Computed values

* LiMnBi (P4/nmm): r²SCAN (remark: not the ground state) polycrystalline longitudinal sound velocity 3.144 km s⁻¹, shear sound speed (polycrystalline) 1.825 km s⁻¹, elastic Debye temperature θD 205.9 K
* ZrFeCoGa (F-43m): r²SCAN polycrystalline longitudinal sound velocity 6.276 km s⁻¹, shear sound speed (polycrystalline) 3.605 km s⁻¹, elastic Debye temperature θD 501.1 K
* SrGeH6 (Fm-3m): SevenNet-0 (machine-learned potential) polycrystalline longitudinal sound velocity 3.540 km s⁻¹, shear sound speed (polycrystalline) 1.817 km s⁻¹, elastic Debye temperature θD 234.9 K
* Rb2LiCdF6 (Fm-3m, No. 225): PET-MAD-S 1.6 (machine-learned potential) polycrystalline longitudinal sound velocity 3.981 km s⁻¹, shear sound speed (polycrystalline) 2.155 km s⁻¹, elastic Debye temperature θD 291.6 K